DFT results

The (F$_{O}$–Li$_{Ga}$) defect complex in beta-gallium sesquioxide (C2/m) (charge +1, spin 1, on the Ga site with 4 O at a mean 1.84 Å and the O site with 3 Ga at a mean 1.91 Å, about Cs symmetry, nucleus: Ga with 4 O at 1.83 to 1.86 Å, 3.31 Å from the atom with the most spin, mean of 2 alike) was studied in DFT-HSE06 (remark: the isotropic part lacks core polarization), where its ⁶⁹Ga principal hyperfine coupling constant (smallest in magnitude) equals -8.28 MHz, its ⁶⁹Ga A-tensor eigenvalue of intermediate magnitude equals -9.01 MHz and its ⁶⁹Ga A-tensor eigenvalue of largest magnitude equals -9.14 MHz.

Mn on Ga's site next to Zn on Ga's site in wurtzite GaN (P63mc) (charge -1, spin 2, about Cs symmetry, nucleus: Ga with 4 N at 1.91 to 1.96 Å, 3.17 Å from the atom with the most spin, mean of 2 alike) was studied in DFT-HSE06 (remark: the isotropic part lacks core polarization), where its ⁶⁹Ga principal hyperfine coupling constant (smallest in magnitude) equals 23.4 MHz, its ⁶⁹Ga A-tensor eigenvalue of intermediate magnitude equals 24.0 MHz and its ⁶⁹Ga A-tensor eigenvalue of largest magnitude equals 28.3 MHz.